Crystal	System	Functional	Remark	Al 2p3/2 core ionization energy (relative to the vacuum level of the surface with no adsorbate, calibrated using one experimental peak) [eV]
amorphous Al2O3 with 7.2 F per nm²	surface Al atom (bonded to F and 2 O, and to C of the adsorbate; 1.1 Å below the adsorbate-free surface's top heavy atom) beside reacted CF2 (split into CF (on Al and O) and F (on Al)), coverage 0.90 per nm²	r2SCAN ΔSCF on r2SCAN+rVV10 geometries	its lab check passed, but had no case like this; one small patch, and a learned potential made the glass; the surface is metastable, as it has a lower form; its calibration, in a metal, may not carry over; other products may be lower	80.57